First-principles data

Q: What does r2SCAN+rVV10 + transition-state theory with a kT/h prefactor give for a regular Sn-O bond near the interface of amorphous SiO2 on rutile SnO2(101) (0.8 Å into the rutile SnO2 from interface 1, total charge 0, reaction: Sn-O + H2 → Sn-H + H-O) (remark: one path at one site in one model; the bonds that change differ from those named; not checked against measurements)?
A: The log10 of the zero-point-energy-corrected forward reaction frequency in Hz (s⁻¹) at 125 °C is 5.3, the log10 of the zero-point-energy-corrected forward reaction frequency in Hz (s⁻¹) at 400 °C is 8.7, the log10 of the backward rate constant in s⁻¹, including ZPE correction, at 125 °C is -5.1 and the log10 of the backward rate constant in s⁻¹, including ZPE correction, at 400 °C is 2.5.

Task: estimate the HISS + transition-state theory with a kT/h prefactor result for a threefold-coordinated Ge atom with one dangling bond and three Ge neighbours, near the interface between Al2O3 and Ge(001) (0.6 Å into the Ge from interface 2, the lower (001) face of Ge against Al2O3, total charge 0, reaction: among the atoms of Ge• + HCl, a step that breaks O-Al, Al-Cl, O-H and Al-Cl and forms Ge-Cl, Ge-H and Al-O) (remark: one path at one site in one model; a more direct path may be much lower; not checked against measurements).
Answer: log10 of the zero-point-energy-corrected forward reaction frequency in Hz (s⁻¹) at 125 °C -22.2, log10 of the zero-point-energy-corrected forward reaction frequency in Hz (s⁻¹) at 400 °C -7.6, log10 of the backward rate constant in s⁻¹, including ZPE correction, at 125 °C 4.0 and log10 of the backward rate constant in s⁻¹, including ZPE correction, at 400 °C 7.9

Q: What does HSE06 + transition-state theory with a kT/h prefactor give for near-interfacial oxygen vacancy in the HfO2/Si(001) system (6.5 Å into the amorphous HfO2 from interface 1, the upper (001) face of Si against HfO2, total charge +1, reaction: H in the O vacancy → the vacancy + H on a nearby anion) (remark: one path at one site in one model; not checked against measurements)?
A: The log10 of the zero-point-energy-corrected forward reaction frequency in Hz (s⁻¹) at 125 °C is -17.1 and the log10 of the zero-point-energy-corrected forward reaction frequency in Hz (s⁻¹) at 400 °C is -4.6.

Q: What does HSE06 + transition-state theory with a kT/h prefactor give for a regular O atom near the interface of SiO2 on the polar faces of 4H-SiC (2.5 Å into the amorphous SiO2 from interface 2, the C face, (000-1), of 4H-SiC against SiO2, total charge +1, reaction: H in a bond of the channel → H on the interface's O) (remark: one path at one site in one model; the bonds that change differ from those named; may include a change elsewhere in the stack; not checked against measurements)?
A: The log10 of the zero-point-energy-corrected forward reaction frequency in Hz (s⁻¹) at 125 °C is -6.4, the log10 of the zero-point-energy-corrected forward reaction frequency in Hz (s⁻¹) at 400 °C is 1.7, the log10 of the backward rate constant in s⁻¹, including ZPE correction, at 125 °C is -8.9 and the log10 of the backward rate constant in s⁻¹, including ZPE correction, at 400 °C is 0.2.

Q: What does HSE06 + transition-state theory with a kT/h prefactor give for a regular Si-N bond near the Si4O5N2/Si(001) interface (0.9 Å into the Si from interface 1, total charge 0, reaction: Si-N + H2 → Si-H + H-N) (remark: one path at one site in one model; not checked against measurements)?
A: The log10 of the zero-point-energy-corrected forward reaction frequency in Hz (s⁻¹) at 125 °C is -4.4, the log10 of the zero-point-energy-corrected forward reaction frequency in Hz (s⁻¹) at 400 °C is 2.9, the log10 of the backward rate constant in s⁻¹, including ZPE correction, at 125 °C is -13.7 and the log10 of the backward rate constant in s⁻¹, including ZPE correction, at 400 °C is -2.6.

Q: What does r2SCAN+rVV10 + transition-state theory with a kT/h prefactor give for a threefold-coordinated Ge atom with one dangling bond and three Ge neighbours, near the interface between GeO2 and Ge(001) (1.5 Å into the Ge from interface 2, total charge 0, reaction: Ge-H + HF → Ge-F + H2) (remark: one path at one site in one model; the reactants have a lower arrangement; not checked against measurements)?
A: The log10 of the zero-point-energy-corrected forward reaction frequency in Hz (s⁻¹) at 125 °C is -7.1 and the log10 of the zero-point-energy-corrected forward reaction frequency in Hz (s⁻¹) at 400 °C is 1.3.

Task: estimate the r2SCAN+rVV10 + transition-state theory with a kT/h prefactor result for a germanium dangling bond with three silicon neighbors near the interface between SiO2 and relaxed Si0.75Ge0.25(001) (0.5 Å into the Si0.75Ge0.25 from interface 2, total charge 0, reaction: Ge• + H2O → Ge-OH + H) (remark: one path at one site in one model; the released atom ends up bonded, not free; an end point may not be fully relaxed; not checked against measurements).
Answer: log10 of the zero-point-energy-corrected forward reaction frequency in Hz (s⁻¹) at 125 °C -6.9 and log10 of the zero-point-energy-corrected forward reaction frequency in Hz (s⁻¹) at 400 °C 1.4

Task: estimate the HISS + transition-state theory with a kT/h prefactor result for a vacant O site near the interface of SiO2 on the (001) surface of Si0.5Ge0.5 strained to Si (2.0 Å into the amorphous SiO2 from interface 1, total charge 0, reaction: Si-Si + H2 → Si-H + H-Si) (remark: one path at one site in one model; may include a change elsewhere in the stack; not checked against measurements).
Answer: log10 of the zero-point-energy-corrected forward reaction frequency in Hz (s⁻¹) at 125 °C -11.1, log10 of the zero-point-energy-corrected forward reaction frequency in Hz (s⁻¹) at 400 °C -1.1, log10 of the backward rate constant in s⁻¹, including ZPE correction, at 125 °C -20.8 and log10 of the backward rate constant in s⁻¹, including ZPE correction, at 400 °C -6.8

Q: What does HISS + transition-state theory with a kT/h prefactor give for an In dangling bond (back-bonded to two P and one O) near the Al2O3/In-terminated InP(001) interface (0.5 Å into the InP from interface 1, the upper cation-terminated (001) face of InP against Al2O3, total charge 0, reaction: In• + HCl → In-Cl + H) (remark: one path at one site in one model; the released atom ends up bonded, not free; a higher saddle may be missing; not checked against measurements)?
A: The log10 of the zero-point-energy-corrected forward reaction frequency in Hz (s⁻¹) at 125 °C is 3.6 and the log10 of the zero-point-energy-corrected forward reaction frequency in Hz (s⁻¹) at 400 °C is 7.6.

Q: What does HSE06 + transition-state theory with a kT/h prefactor give for a threefold-coordinated Si atom with one dangling bond and three Si neighbours, near the interface between SiO2 and Si(001) (model no. 3) (0.8 Å into the Si from interface 2, total charge 0, reaction: Si• + H2O → Si-OH + H) (remark: one path at one site in one model; the bonds that change differ from those named; the released atom ends up bonded, not free; the reactants have a lower arrangement; not checked against measurements)?
A: The log10 of the zero-point-energy-corrected forward reaction frequency in Hz (s⁻¹) at 125 °C is 3.2 and the log10 of the zero-point-energy-corrected forward reaction frequency in Hz (s⁻¹) at 400 °C is 7.4.

Task: estimate the HSE06 + transition-state theory with a kT/h prefactor result for a threefold-coordinated Ge atom with one dangling bond and three Ge neighbours, near the interface between SiO2 and Ge(001) (1.1 Å into the Ge from interface 2, total charge +1, reaction: Ge-H → bare Ge + H in a nearby bond) (remark: one path at one site in one model; a carrier stays in the bands, so the reacting atoms have another charge; not checked against measurements).
Answer: log10 of the zero-point-energy-corrected forward reaction frequency in Hz (s⁻¹) at 125 °C -11.1 and log10 of the zero-point-energy-corrected forward reaction frequency in Hz (s⁻¹) at 400 °C -1.1

Task: estimate the HSE06 + transition-state theory with a kT/h prefactor result for an O vacancy near the HfO2/SiO2/Si0.75Ge0.25(001) interface (Si0.75Ge0.25 strained to Si) (0.3 Å into the Si0.75Ge0.25 from interface 1, the upper (001) face of Si0.75Ge0.25 against SiO2, total charge 0, reaction: Si-Si + H2O → Si-OH + H-Si) (remark: one path at one site in one model; the molecule starts bonded to another atom; not checked against measurements).
Answer: log10 of the zero-point-energy-corrected forward reaction frequency in Hz (s⁻¹) at 125 °C -26.7 and log10 of the zero-point-energy-corrected forward reaction frequency in Hz (s⁻¹) at 400 °C -10.3

Task: estimate the r2SCAN + transition-state theory with a kT/h prefactor result for a regular Si-O bond near the interface of crystalline monoclinic HfO2(001) on amorphous SiO2 (0.6 Å into the amorphous SiO2 from interface 1, total charge 0, reaction: Si-O + HF → Si-F + H-O) (remark: one path at one site in one model; the bonds that change differ from those named; an end point may not be fully relaxed; not checked against measurements).
Answer: log10 of the zero-point-energy-corrected forward reaction frequency in Hz (s⁻¹) at 125 °C -7.3 and log10 of the zero-point-energy-corrected forward reaction frequency in Hz (s⁻¹) at 400 °C 1.2

Task: estimate the r2SCAN + transition-state theory with a kT/h prefactor result for an In dangling bond (backed by two As and two O) near the Al2O3/In-terminated InAs(001) interface (1.0 Å into the InAs from interface 1, the upper cation-terminated (001) face of InAs against Al2O3, total charge +1, reaction: In-H + H in a bond of the channel → bare In + H2) (remark: one path at one site in one model; the bonds that change differ from those named; may include a change elsewhere in the stack; not checked against measurements).
Answer: log10 of the zero-point-energy-corrected forward reaction frequency in Hz (s⁻¹) at 125 °C 6.7, log10 of the zero-point-energy-corrected forward reaction frequency in Hz (s⁻¹) at 400 °C 9.5, log10 of the backward rate constant in s⁻¹, including ZPE correction, at 125 °C -5.7 and log10 of the backward rate constant in s⁻¹, including ZPE correction, at 400 °C 2.1

Task: estimate the r2SCAN+rVV10 + transition-state theory with a kT/h prefactor result for a normal Hf-O bond near the interface of a-HfO2 on a MoS2 monolayer (1.6 Å into the amorphous HfO2 from interface 1, total charge 0, reaction: Hf-O + H2 → Hf-H + H-O) (remark: one path at one site in one model; not checked against measurements).
Answer: log10 of the zero-point-energy-corrected forward reaction frequency in Hz (s⁻¹) at 125 °C 7.1 and log10 of the zero-point-energy-corrected forward reaction frequency in Hz (s⁻¹) at 400 °C 9.7

Task: estimate the r2SCAN + transition-state theory with a kT/h prefactor result for a Ga dangling bond back-bonded to three N atoms near the Al2O3/Al0.25Ga0.75N(0001) interface (0.9 Å into the Al0.25Ga0.75N from interface 1, the Ga face, (0001), of Al0.25Ga0.75N against Al2O3, total charge 0, reaction: Ga-H + NH3 → Ga-NH2 + H2) (remark: one path at one site in one model; an end point may not be fully relaxed; not checked against measurements).
Answer: log10 of the zero-point-energy-corrected forward reaction frequency in Hz (s⁻¹) at 125 °C 5.7, log10 of the zero-point-energy-corrected forward reaction frequency in Hz (s⁻¹) at 400 °C 8.8, log10 of the backward rate constant in s⁻¹, including ZPE correction, at 125 °C 4.3 and log10 of the backward rate constant in s⁻¹, including ZPE correction, at 400 °C 8.1

Q: What does LC-ωPBE + transition-state theory with a kT/h prefactor give for a Si dangling bond (backed by three Si) near the interface of HfSiO4 on Si(001) (0.5 Å into the Si from interface 2, the lower (001) face of Si against HfSiO4, total charge 0, reaction: Si• + HCl → Si-Cl + H) (remark: one path at one site in one model; a route with other bond changes is lower; the released atom ends up bonded, not free; not checked against measurements)?
A: The log10 of the zero-point-energy-corrected forward reaction frequency in Hz (s⁻¹) at 125 °C is 1.2, the log10 of the zero-point-energy-corrected forward reaction frequency in Hz (s⁻¹) at 400 °C is 6.2, the log10 of the backward rate constant in s⁻¹, including ZPE correction, at 125 °C is -18.1 and the log10 of the backward rate constant in s⁻¹, including ZPE correction, at 400 °C is -5.2.

Task: estimate the HSE06 + transition-state theory with a kT/h prefactor result for an O vacancy near the interface of orthorhombic Hf0.5Zr0.5O2(100) on amorphous Al2O3 (2.1 Å into the orthorhombic Hf0.5Zr0.5O2 from interface 1, total charge +1, reaction: H in the O vacancy → the vacancy + H on a nearby anion) (remark: one path at one site in one model; not checked against measurements).
Answer: log10 of the zero-point-energy-corrected forward reaction frequency in Hz (s⁻¹) at 125 °C -24.9 and log10 of the zero-point-energy-corrected forward reaction frequency in Hz (s⁻¹) at 400 °C -9.2

Q: What does r2SCAN+rVV10 + transition-state theory with a kT/h prefactor give for a V_O defect in the vicinity of the interface between a-Al2O3 and the (001) surface of SnO (1.7 Å into the amorphous Al2O3 from interface 1, total charge 0, reaction: the O vacancy + H2 → 2 H on its cations) (remark: one path at one site in one model; not checked against measurements)?
A: The log10 of the zero-point-energy-corrected forward reaction frequency in Hz (s⁻¹) at 125 °C is 3.8, the log10 of the zero-point-energy-corrected forward reaction frequency in Hz (s⁻¹) at 400 °C is 7.7, the log10 of the backward rate constant in s⁻¹, including ZPE correction, at 125 °C is -5.6 and the log10 of the backward rate constant in s⁻¹, including ZPE correction, at 400 °C is 2.2.

Q: What does HISS + transition-state theory with a kT/h prefactor give for an As dangling bond (backed by one Al, one Ga and one In) near the interface of Al2O3 on As-terminated In0.5Ga0.5As(001) (1.1 Å into the In0.5Ga0.5As from interface 1, the upper As-terminated (001) face of In0.5Ga0.5As against Al2O3, total charge 0, reaction: As-H + H′2 → As-H′ + HH′) (remark: one path at one site in one model; an end point may not be fully relaxed; more than one step, with one saddle converged; not checked against measurements)?
A: The log10 of the zero-point-energy-corrected forward reaction frequency in Hz (s⁻¹) at 125 °C is 1.2, the log10 of the zero-point-energy-corrected forward reaction frequency in Hz (s⁻¹) at 400 °C is 6.2, the log10 of the backward rate constant in s⁻¹, including ZPE correction, at 125 °C is 1.2 and the log10 of the backward rate constant in s⁻¹, including ZPE correction, at 400 °C is 6.2.

Q: What does r2SCAN + transition-state theory with a kT/h prefactor give for a regular Al-O bond near the interface of SiO2 on the polar faces of Al0.25Ga0.75N (0.1 Å into the amorphous SiO2 from interface 1, the metal face, (0001), of Al0.25Ga0.75N against SiO2, total charge 0, reaction: Al-O + H2 → Al-H + H-O) (remark: one path at one site in one model; the reactants have a lower arrangement; not checked against measurements)?
A: The log10 of the zero-point-energy-corrected forward reaction frequency in Hz (s⁻¹) at 125 °C is 5.8 and the log10 of the zero-point-energy-corrected forward reaction frequency in Hz (s⁻¹) at 400 °C is 9.0.

Q: What does r2SCAN+rVV10 + transition-state theory with a kT/h prefactor give for Si DB with Si_2O backbonding near the Al2O3/Si(001) interface (0.6 Å into the Si from interface 2, the lower (001) face of Si against Al2O3, total charge 0, reaction: Si• + HF → Si-F + H) (remark: one path at one site in one model; the released atom ends up bonded, not free; an end point may not be fully relaxed; more than one step, with one saddle converged; the path dips below its start; not checked against measurements)?
A: The log10 of the zero-point-energy-corrected forward reaction frequency in Hz (s⁻¹) at 125 °C is 2.5 and the log10 of the zero-point-energy-corrected forward reaction frequency in Hz (s⁻¹) at 400 °C is 7.0.

Q: What does RPBE + transition-state theory with a kT/h prefactor give for an As dangling-bond defect (two Ga back bonds) in the near-interface region of the Al2O3/GaAs(001) stack with As-terminated GaAs (0.7 Å into the GaAs from interface 1, the upper As-terminated (001) face of GaAs against Al2O3, total charge 0, reaction: As-H → bare As + H on a nearby anion) (remark: one path at one site in one model; not checked against measurements)?
A: The log10 of the zero-point-energy-corrected forward reaction frequency in Hz (s⁻¹) at 125 °C is -5.3 and the log10 of the zero-point-energy-corrected forward reaction frequency in Hz (s⁻¹) at 400 °C is 2.4.

Q: What does HSE06 + transition-state theory with a kT/h prefactor give for oxygen vacancy (V_O) in the vicinity of the Al2O3/GaN(0001) interface (2.9 Å into the amorphous Al2O3 from interface 2, the N face, (000-1), of GaN against Al2O3, total charge +1, reaction: H in the O vacancy → the vacancy + H on a nearby anion) (remark: one path at one site in one model; not checked against measurements)?
A: The log10 of the zero-point-energy-corrected forward reaction frequency in Hz (s⁻¹) at 125 °C is -15.5 and the log10 of the zero-point-energy-corrected forward reaction frequency in Hz (s⁻¹) at 400 °C is -3.7.